Computed values

With PET-OMat-S (machine-learned potential), we obtain for La substituting for Sr (12-fold site) in Ba11Sr3 [C2/m] (1 in 6) a substitution energy of 0.63 eV.
Calculations on an iodine atom occupying a selenium lattice site (site 1 of 2) in orthorhombic Ba1 Ga2 Se4 [Cccm] (1 in 16) with mBEEF (remark: doubtful: it includes the strain energy of another functional's geometry) yield a substitution energy of 1.74 eV.
Calculations on a bismuth atom occupying a sulfur lattice site in kesterite CZTS (1 in 16) with HSE06 (remark: doubtful: it includes the strain energy of another functional's geometry) yield a substitution energy of 2.63 eV.
Calculations on a hydrogen atom occupying an oxygen lattice site (1-fold site) in tetragonal lead titanate [P4mm] (1 in 18) with HSE06 (remark: doubtful: it relaxed to a cell whose proportions differ from the given one's by over 8%) yield a substitution energy of 4.37 eV.
Calculations on a zinc atom occupying a cobalt lattice site (site 2 of 3) in orthorhombic B4 Co5 La2 [Fmmm] (1 in 15) with PBEsol yield a substitution energy of 1.69 eV.
With r²SCAN+rVV10, we obtain for a silver atom occupying a nickel lattice site in hexagonal Ni1 Pb3 Y5 [P6$_{3}$/mcm] (1 in 4) a substitution energy of 0.18 eV.
Calculations on Se substituting for O in RbAgO2 [C2/c] (1 in 16) with r²SCAN+D4 (remark: doubtful: it includes the strain energy of another functional's geometry) yield a substitution energy of 1.12 eV.
With r²SCAN+rVV10, we obtain for a chromium atom occupying a silver lattice site (site 2 of 2) in orthorhombic Ag3 P1 Se4 [Pmn2$_{1}$] (1 in 12) a substitution energy of 0.03 eV.